Computed values

ZrRhPdAg in Pmmm by PBEsol (remark: without LO-TO splitting) => highest zone-center phonon 214 cm⁻¹
Br3H2ISc2 in P3m1, #156 by PET-MAD-S 1.6+D3(BJ) (machine-learned potential) => formation energy -1.61 eV per atom